Computed values

## CH3C(CH)O* dissociation to CH3C(C)O* + H* at the (111) surface of platinum
rev-vdW-DF2 results
remark: this method missed its lab check
E_TS − E_IS, with the adsorbed reactant as initial state: 0.76 eV

## (CH3)3CNH2* → (CH3)3CNH* + H* on Mo(110) already carrying 10.7 × 10¹⁴ CO/cm², slab area 1.12 × 10⁻¹⁴ cm² per cell
rev-vdW-DF2 results
remark: this method missed its lab check on clean surfaces' barriers
E_TS − E_IS, with the adsorbed reactant as initial state: 1.26 eV
E_TS relative to the gas-phase reactant: 0.87 eV

## hydrogen transfer from SiH3I* to the Sc/Si-terminated ScSi(010) surface (c < a < b axis convention) to give SiH2I* and H*
RPBE//rev-vdW-DF2 results
remark: a pose with a barely broken bond is lower; the path may rise further; the barrier may be far too high, as the path may not begin at the reactant's lowest pose; it probably has a faster way to split; only an estimate, as no saddle converged
E_TS − E_IS, with the adsorbed reactant as initial state: 0.92 eV

## reaction Co(tmeda)Cl2* → CoCl2* + tmeda* on Co/Si-terminated CoSi(100) precovered with 20.5 Co per nm², 1.56 nm² cell, tmeda: tetramethylethylenediamine
r2SCAN+rVV10//rev-vdW-DF2 results
remark: the same calculation in rev-vdW-DF2 missed its lab check on clean surfaces' barriers; the energy of spin polarization is rev-vdW-DF2's; an adsorbed state may be short-lived; it may split as it lands; only an estimate, as no saddle converged; the slab's lower magnetic state isn't used; may be off by tenths of an eV, from the treatment of spin
E_TS − E_IS, with the adsorbed reactant as initial state: 0.32 eV

## formation of SiHI2* and H* from SiH2I2* on the Ni/Si-terminated NiSi(111) slab with PF3 preadsorbed at a surface density of 2.6 nm⁻², slab area 1.16 × 10⁻¹⁴ cm² per cell
RPBE//rev-vdW-DF2 results
remark: it may split as it lands; the barrier may be too high, as the path starts above the reactants' lowest state; the layer rearranges into a higher form than its reference, and a lower one may exist; the reactant is unbound in this method, so this means little
E_TS − E_IS, with the adsorbed reactant as initial state: 1.10 eV

## Al(CH3)3F(ads) → Al(CH3)2F(ads) + CH3(ads) on mixed-terminated (Al/Ru) RuAl(110)
RPBE//rev-vdW-DF2 results
remark: a bond is so stretched that an adsorbate may be little more than its pieces
E_TS − E_IS, with the adsorbed reactant as initial state: 0.04 eV

## bond-breaking step CH3CH(CH3)OH* → CH3C(CH3)OH* + H* on chlorine-precovered ruthenium (0001), 5.9 Cl nm⁻², slab area 1.02 × 10⁻¹⁴ cm² per cell
optB88-vdW//rev-vdW-DF2 results
remark: the same calculation in rev-vdW-DF2 missed its lab check on clean surfaces' barriers; the barrier may be too high, as the path starts above the reactants' lowest state; the barrier may be too low, as DFT didn't follow the whole path
E_TS − E_IS, with the adsorbed reactant as initial state: 1.49 eV
E_TS relative to the gas-phase reactant: 0.34 eV

## the reaction Al(N(CH3)2)(hfac)* → Al(hfac)* + N(CH3)2* on Al/Cu-terminated η2-CuAl(001) (axes b < c < a), hfac: hexafluoroacetylacetonate
rev-vdW-DF2 results
remark: this method missed its lab check; the saddle has no imaginary mode on a rigid slab
E_TS − E_IS, with the adsorbed reactant as initial state: 1.15 eV